Calculated properties

* Pr3SbO7 (space group Cmcm): DFT-r2SCAN splitting of the top two valence bands 0.02 eV
* NaCsPH (space group P3m1): r²SCAN+rVV10 splitting of the top two valence bands 0.00 eV
* francium rubidium hydride (FrRb2H3) (space group P-3m1): r²SCAN+rVV10 splitting of the top two valence bands 0.60 eV
* barium tantalum hydride (BaTaH7) (space group P21): DFT-r2SCAN splitting of the top two valence bands 1.73 eV
* C18H12 (space group P21/c): r²SCAN+rVV10 splitting of the top two valence bands 0.02 eV
* strontium hafnium titanium oxide (Sr4HfTi3O12) (space group Cmmm): DFT-r2SCAN splitting of the top two valence bands 0.00 eV
* Chevrel-phase Mo3MgSe4 (space group P-1): DFT-r2SCAN splitting of the top two valence bands 0.12 eV
* cesium yttrium bromide (Cs3Y2Br9) (space group R-3c): r²SCAN+rVV10 splitting of the top two valence bands 0.06 eV
* HfBiBaNaO6 (space group F-43m): DFT-r2SCAN splitting of the top two valence bands 0.00 eV
* Ga2RaAs2O7 (space group R32): DFT-r2SCAN splitting of the top two valence bands 0.01 eV
* K2CaMgAs2 (space group P-4m2): r²SCAN+rVV10 splitting of the top two valence bands 0.00 eV
* Cs2SiAs2 (space group Ibam): r²SCAN+rVV10 splitting of the top two valence bands 0.69 eV
* TaNaTeO6 (space group P-31c): DFT-r2SCAN splitting of the top two valence bands 0.00 eV
* Cd2(SeO4)(OH)2 (space group C2/c): DFT-r2SCAN splitting of the top two valence bands 0.00 eV
* Tb2Ba3O5Cl2 (space group I4/mmm): DFT-r2SCAN splitting of the top two valence bands 0.00 eV
* C12H10Cl2N6S2Zn (space group C2/c): r²SCAN+rVV10 splitting of the top two valence bands 0.00 eV
* Li3BaTcN3 (space group R-3): DFT-r2SCAN splitting of the top two valence bands 0.05 eV
* ScSO4Cl (space group P4/nmm): DFT-r2SCAN splitting of the top two valence bands 0.00 eV
* beryllium thorium nitride (BeThN2) (space group Cmcm): DFT-r2SCAN splitting of the top two valence bands 0.74 eV
* Bi4Ba8H2O (space group I4/mmm): r²SCAN+rVV10 splitting of the top two valence bands 0.00 eV
* rubidium sodium silver chloride (RbNaAgCl3) (space group P21/m): r²SCAN+rVV10 splitting of the top two valence bands 0.07 eV
* lithium yttrium molybdenum oxide (LiYMo2O8) (space group P-1): DFT-r2SCAN splitting of the top two valence bands 0.01 eV
* ScNb3Se6 (space group P63/mcm): DFT-r2SCAN splitting of the top two valence bands 0.22 eV
* Rb2Li3GaO4 (space group Ibam): DFT-r2SCAN splitting of the top two valence bands 0.03 eV